Simulation summary

Task: estimate the TM result for MgTiZn2 [P4/mmm].
Answer: mean density of states in a window of roughly ±0.4 eV centred on E_F 0.563 states/eV per atom